Within HSE06, rubidium sodium sulfide (RbNaS) in P4/nmm, #129 is found to have a calculated largest E_g near the Fermi energy of 3.410 eV and a calculated HOMO-LUMO gap of 3.410 eV.
A P-on-S substitution (PS) in beryllium zinc sulfide (BeZnS2) in P-4m2, #115 (1-in-16 replacement) was studied in r²SCAN, where its calculated largest E_g near the Fermi energy equals 2.422 eV and its calculated HOMO-LUMO gap equals 0.390 eV.
CdZn4Se2Te3 in Cm, #8 was studied in HSE06, where its calculated largest E_g near the Fermi energy equals 1.879 eV and its calculated HOMO-LUMO gap equals 1.879 eV.
A Pb-on-Al substitution (PbAl) (6-fold site) in θ-Al2O3 in C2/m, #12 (1-in-12 replacement) was studied in PBEsol, where its calculated largest E_g near the Fermi energy equals 2.731 eV and its calculated HOMO-LUMO gap equals 0.000 eV. In the lab, undoped Al2O3 (θ, C2/m) shows a band gap of 7.4 eV.
Within r2SCAN+rVV10, a neutral Li interstitial defect (Li_i) in CoC6N6H3 in P-31m, #162 (32 atoms per supercell) is found to have a calculated largest E_g near the Fermi energy of 3.357 eV and a calculated HOMO-LUMO gap of 0.000 eV.
A neutral Te monovacancy (VTe) (site 4 of 4) in ordered Mg0.125Cd0.875Te in Fmm2, #42 (32 atoms per supercell) was studied in RS-DDH, where its calculated largest E_g near the Fermi energy equals 1.722 eV and its calculated HOMO-LUMO gap equals 1.722 eV.
A Cr-on-Si substitution (CrSi) in MgSiO3 post-perovskite in Cmcm, #63 (x_Cr = 16.7%) was studied in HSE06, where its calculated largest E_g near the Fermi energy equals 2.486 eV, its calculated HOMO-LUMO gap equals 2.486 eV, its net μ_spin per cell equals 2 μB and its highest spin moment of any atom equals 1.801 μB. Experiment gives undoped MgSiO3 (enstatite, Pbca) a band gap of 8.8 eV (300 K, normal-incidence specular reflectance).
magnesium beryllium zinc oxide (MgBeZn2O4) in I-42m, #121 was studied in DSH, where its calculated largest E_g near the Fermi energy equals 5.372 eV and its calculated HOMO-LUMO gap equals 5.372 eV.
GaAlB2P4 in Cm, #8 was studied in r2SCAN+D3(BJ), where its calculated largest E_g near the Fermi energy equals 0.894 eV and its calculated HOMO-LUMO gap equals 0.894 eV.
iron indium selenide (FeIn2Se4) in I-4, #82 was studied in HSE06, where its calculated largest E_g near the Fermi energy equals 1.861 eV, its calculated HOMO-LUMO gap equals 1.861 eV and its highest spin moment of any atom equals 3.564 μB.
Within HSE06+D3(BJ), a neutral Sb-on-S antisite defect (SbS) in SbSBr in Pnma, #62 (24 atoms per supercell) is found to have a calculated largest E_g near the Fermi energy of 1.386 eV and a calculated HOMO-LUMO gap of 0.000 eV. Experiment gives undoped SbSBr (SbSI type, Pnma) a band gap of 2.22 eV.
A neutral Se vacancy (site 5 of 5) in Cd8S2Se5Te in Cm (32-atom cell) was studied in r2SCAN+D4, where its calculated largest E_g near the Fermi energy equals 1.102 eV and its calculated HOMO-LUMO gap equals 1.102 eV.